First-principles data

According to PBE, delta1-molybdenum mononitride(11-20) (5.7 Å thick layer) has a density of states within about 0.2 eV of the Fermi level of 0.473 states/eV per atom.

According to r²SCAN, CrB-type calcium monosilicide(100) (11.2 Å thick layer) has a density of states within about 0.2 eV of the Fermi level of 0.423 states/eV per atom.

At the PBE level, ScMo2Ga4 [I4/mmm] shows a density of states within about 0.2 eV of the Fermi level of 0.479 states/eV per atom.

According to PBEsol, Sn2Na(100) [Fmmm] (11.6 Å thick layer) (remark: doubtful) has a density of states within about 0.2 eV of the Fermi level of 0.377 states/eV per atom.

At the PBE level, MnCo2Pd [P4mm] shows a density of states within about 0.2 eV of the Fermi level of 0.713 states/eV per atom, a mean Fermi velocity of 3.092 10⁵ m/s, a spin polarisation near the Fermi level of -48.91 % and a largest spin moment on one atom of 3.438 μB.

At the LDA level, Si3CGe2(11-20) [P3m1] (5.5 Å thick layer) shows a density of states within about 0.2 eV of the Fermi level of 0.428 states/eV per atom.

According to PBEsol, CoRh [P-6m2] has a density of states within about 0.2 eV of the Fermi level of 1.218 states/eV per atom, a mean Fermi velocity of 3.381 10⁵ m/s, a spin polarisation near the Fermi level of -3.88 %, a shear modulus (Hill average) of 125.2 GPa, a Young's modulus (Hill average) of 320.5 GPa and an elastic constant C11 of 435.9 GPa.

According to LDA, NiCoFe2(110) [P4/mmm] (8.2 Å thick layer) has a density of states within about 0.2 eV of the Fermi level of 0.883 states/eV per atom, a spin polarisation near the Fermi level of -64.69 % and a largest spin moment on one atom of 2.902 μB.

According to PBEsol, GaInAsSb [P3m1] has a density of states within about 0.2 eV of the Fermi level of 0.119 states/eV per atom.

At the PBE level, germanium(II) telluride(10-10) [P63/mmc] (18.4 Å thick layer) (remark: doubtful) shows a density of states within about 0.2 eV of the Fermi level of 0.179 states/eV per atom.

According to PBE, Ni2AsBi(11-20) [P-6m2] (3.8 Å thick layer) has a density of states within about 0.2 eV of the Fermi level of 0.585 states/eV per atom.

According to PBEsol, a (100) film of WTa (t ≈ 10 Å, outermost Ta atoms replaced with Nb) has a density of states within about 0.2 eV of the Fermi level of 1.300 states/eV per atom.

At the PBEsol level, L11 CuNi shows a density of states within about 0.2 eV of the Fermi level of 0.904 states/eV per atom and a mean Fermi velocity of 3.328 10⁵ m/s.

According to optB88-vdW, a sheet of NbSSe [R3m] (2 monolayers) has a density of states within about 0.2 eV of the Fermi level of 0.910 states/eV per atom.

At the LDA level, a sheet of SnTaSe4 [P2/m] (1 monolayer) shows a density of states within about 0.2 eV of the Fermi level of 0.438 states/eV per atom.

At the r²SCAN level, Sc2OSeTe [R3m] shows a density of states within about 0.2 eV of the Fermi level of 0.116 states/eV per atom.

At the r²SCAN level, the (001) surface of MoAlB MAB phase [Cmcm] (6.2 Å film) shows a density of states within about 0.2 eV of the Fermi level of 0.656 states/eV per atom.

According to AM05, the (11-20) surface of WC-type NbN [P-6m2] (13.3 Å film) has a density of states within about 0.2 eV of the Fermi level of 0.390 states/eV per atom.

According to PBEsol, BiInAg2Li4(11-20) [R3m] (11.6 Å thick layer) has a density of states within about 0.2 eV of the Fermi level of 0.290 states/eV per atom.

According to LDA, Ni2GeSi(010) [Pmn21] (10.5 Å thick layer) has a density of states within about 0.2 eV of the Fermi level of 0.429 states/eV per atom.

At the r²SCAN level, the (11-20) surface of YTaC2 [R-3m] (8.1 Å film) shows a density of states within about 0.2 eV of the Fermi level of 0.256 states/eV per atom.

According to PBE, PdPtFe2(110) [Pmmm] (8.7 Å thick layer) has a density of states within about 0.2 eV of the Fermi level of 0.867 states/eV per atom, a spin polarisation near the Fermi level of -62.95 % and a largest spin moment on one atom of 3.074 μB.

According to PBEsol, beta-tin elemental silicon [I41/amd] has a density of states within about 0.2 eV of the Fermi level of 0.353 states/eV per atom and a mean Fermi velocity of 12.63 10⁵ m/s.

At the PBE level, SnTiSe [P3m1] shows a density of states within about 0.2 eV of the Fermi level of 0.596 states/eV per atom and a mean Fermi velocity of 4.122 10⁵ m/s.